| Compound | Symmetry | System | Functional | Remark | Result |
|---|---|---|---|---|---|
| Hf2O12Pb4SnZr | Amm2, orthorhombic | - | r2SCAN | doubtful | hole effective mass (harmonic mean over directions) 0.689 m₀ |
| Ag4Na4SSe2Te | I4mm, tetragonal | - | PBE | doubtful: the gap is so narrow that the bands may be inverted | hole effective mass (harmonic mean over directions) 0.153 m₀ |
| zinc metastannate | C2/m, monoclinic | - | PBE+rVV10L | doubtful | hole effective mass (harmonic mean over directions) 3.323 m₀ |
| yttrium chloride | C2/m, monoclinic | - | LDA | - | hole effective mass (harmonic mean over directions) 1.379 m₀ |
| Na3OBr | Pm-3m | - | PBE | - | hole effective mass (harmonic mean over directions) 1.425 m₀ |
| Sn3SSe5 | Cm | sheet, 1 layer | PBE+D3(BJ) | - | hole effective mass (harmonic mean over directions) 0.410 m₀ |
| HfSSe | P3m1, trigonal | - | PBE | - | hole effective mass (harmonic mean over directions) 0.305 m₀ |
| IInTe | P21/c, monoclinic | two-dimensional (2D) nanosheet, 2 layers thick | r²SCAN+D3(BJ) | - | hole effective mass (harmonic mean over directions) 1.859 m₀ |
| As2Ga2In3P3 | Imm2, orthorhombic | - | LDA | - | hole effective mass (harmonic mean over directions) 0.079 m₀; Hill-averaged shear modulus G_H 37.47 GPa; Young's modulus E in the Hill approximation 95.81 GPa |
| B4N3P | Cm, monoclinic | - | r2SCAN | - | hole effective mass (harmonic mean over directions) 0.312 m₀ |
| strontium hydride bromide | P4/nmm, tetragonal | - | GLLB-SC | - | hole effective mass (harmonic mean over directions) 0.915 m₀ |
| Pb10S8SeTe | P-1, triclinic | - | PBE | doubtful | hole effective mass (harmonic mean over directions) 0.152 m₀ |
| CdMg2S5Zn2 | R3m, rhombohedral | - | PBEsol | - | hole effective mass (harmonic mean over directions) 0.559 m₀; Hill-averaged shear modulus G_H 22.34 GPa; Young's modulus E in the Hill approximation 60.10 GPa; stiffness matrix element C11 95.74 GPa; stiffness matrix element C12 51.36 GPa |
| S6Sn2Zr | C2/m, monoclinic | two-dimensional (2D) nanosheet, 2 layers thick | PBE+D3(BJ) | doubtful | hole effective mass (harmonic mean over directions) 0.411 m₀ |
| CdPb10Te12Zn | C2/m, monoclinic | - | r2SCAN | doubtful | hole effective mass (harmonic mean over directions) 0.235 m₀ |
| C2SiZr | R3m, rhombohedral | - | PBE | - | hole effective mass (harmonic mean over directions) 0.790 m₀ |
| Ca2O6TiZr | I4/m, tetragonal | - | LDA | doubtful | hole effective mass (harmonic mean over directions) 0.728 m₀ |
| InGaSeTe | C2 | - | PBE | - | hole effective mass (harmonic mean over directions) 0.450 m₀ |
| ZrWN2O2 | Pc | - | PBE | doubtful | hole effective mass (harmonic mean over directions) 1.600 m₀ |
| GaInN4ScY | P2/m, monoclinic | - | LDA | doubtful | hole effective mass (harmonic mean over directions) 0.663 m₀ |
| C2GaV | P63mc, hexagonal | - | PW91 | - | hole effective mass (harmonic mean over directions) 0.776 m₀ |
| copper(I) iodide | P3m1, trigonal | two-dimensional (2D) nanosheet, 4 layers thick | PBE+D3(BJ) | - | hole effective mass (harmonic mean over directions) 0.495 m₀ |
| Zn6Se2STe3 | P31m | - | AM05 | - | hole effective mass (harmonic mean over directions) 0.232 m₀; largest normal-mode wavenumber at the simulation cell's Brillouin-zone center 297.9 cm⁻¹ |
| rhombohedral indium monoselenide | - | two-dimensional (2D) nanosheet, 2 layers thick | r²SCAN+D3(BJ) | - | hole effective mass (harmonic mean over directions) 2.944 m₀ |
| 3R-MoSe2 | R3m | sheet, 4 layers | LDA | - | hole effective mass (harmonic mean over directions) 0.994 m₀ |
| Zn2GeSiN4 | Pc | - | GLLB-SC | - | hole effective mass (harmonic mean over directions) 0.688 m₀ |
| Al2GaIn2Sb5 | Cm, monoclinic | - | PBEsol | - | hole effective mass (harmonic mean over directions) 0.064 m₀; E_mix (ref. GaAl4Sb5 and GaIn4Sb5, both Imm2) 2.416 meV atom⁻¹ |
| PbC2O4 | P-1 | sheet, 1 layer | rev-vdW-DF2 | - | hole effective mass (harmonic mean over directions) 2.236 m₀ |
| BaSrHf2O6 | I-42m | - | PBEsol | doubtful | hole effective mass (harmonic mean over directions) 1.496 m₀ |
| Mo3SeS5 | Cm | - | PBE+D3(BJ) | - | hole effective mass (harmonic mean over directions) 0.712 m₀; E_mix (ref. MoSe2 and MoS2, both R3m) -0.184 meV atom⁻¹ |
| Li6O8PV | Pm, monoclinic | - | r²SCAN+rVV10 | doubtful | hole effective mass (harmonic mean over directions) 3.037 m₀ |
| 3R-WS2 | R3m | sheet, 2 layers | PBE+D3(BJ) | - | hole effective mass (harmonic mean over directions) 0.889 m₀ |